We ran DFT-HSE06 on AgNO2 (Imm2) and found that its calculated band gap is 2.9 eV. We ran DFT-HSE06 on AgBiS2 (R-3m) and found that its calculated band gap is 1.1 eV. As measured, AgBiS2 (phase not stated) has an optical gap of 0.9 eV (reflectivity). We ran DFT-HSE06 on Cd3Se2Br2 (P-4m2, no. 115) and found that its calculated least direct gap is 2.28 eV. When Ba8Pt (I4/mmm, no. 139) is calculated with DFT-r2SCAN, the volume is 60 Å³ per atom. When calcium monofluorophosphate (P2_1/m, no. 11) is calculated with DFT-r2SCAN, the net moment is 0.0 μB per atom. We ran r²SCAN+rVV10 on Cs4PdAu2H12 (P4/mmm, no. 123) and found that its density is 4.91 g/cm³, its energy above competing phases is 1 meV/atom and its cohesive energy is 2.55 eV/atom. We ran r²SCAN+rVV10 on NiPtP4 (P2/m, no. 10) and found that its volume is 15 Å³ per atom. We ran DFT-r2SCAN on FeIr3 (Pm-3m, no. 221) and found that its energy of formation is -0.1 eV per atom. We ran r²SCAN+rVV10 on cesium trichlorostannate (R3m, no. 160) and found that its highest vibration at the zone centre, without the longitudinal shift is 116 cm⁻¹, its scattering efficiency of the strongest Raman line between 150 and 450 cm⁻¹ is 0.0 10⁻⁹ per cm and steradian and its scattering efficiency of all the Raman lines between 150 and 450 cm⁻¹, longitudinal ones aside is 0.0 10⁻⁹ per cm and steradian. When zircon-type scandium orthophosphate (I4_1/amd, no. 141) is calculated with DFT-r2SCAN, the electronic permittivity is 3.55, the lowest optical vibration is 125 cm⁻¹, the highest vibration at Γ, with the longitudinal shift is 1203 cm⁻¹ and the width of negative permittivity between 770 and 1250 cm⁻¹ is 61 cm⁻¹. We ran DFT-r2SCAN on ZrTiNb4 (P-3m1, no. 164) and found that its volume is 19 Å³ per atom. When NaCrTe2 (P-3m1, no. 164) is calculated with r²SCANh, the band gap by r2SCANh is 0.94 eV and the excess of the least direct gap over the band gap by r2SCANh is 0.69 eV.